At the r²SCAN level, Br7ClNb2 in Cm, No. 8 shows a mean electron effective mass of 1.85 m_e.

According to PBEsol, CaIn2O6Si in Cc, No. 9 has a mean electron effective mass of 0.34 m_e.

According to HSE06, B4Sb5Sc in I-4, No. 82 has a mean electron effective mass of 0.75 m_e.

At the mTASK level, Ge7HfN8O4 in Imm2, No. 44 shows a mean electron effective mass of 0.43 m_e.

According to r²SCAN, Ga2Ge2O7 in C2/c, No. 15 has a mean electron effective mass of 0.31 m_e.

According to HSE06+D3, C5FeO5 in C2/c, No. 15 (remark: doubtful: the differences between the cells may be largely numerical noise or rounding) has a mean electron effective mass of 3.19 m_e.

According to rev-vdW-DF2, GeO3Sn in R-3, No. 148 (-1% uniaxial strain along [11-20]) (remark: doubtful) has a mean electron effective mass of 0.89 m_e.

According to PBEsol, NbO5Ta in Pm, No. 6 (+2.4% biaxial strain in the (001) plane) (remark: doubtful) has a mean electron effective mass of 0.43 m_e.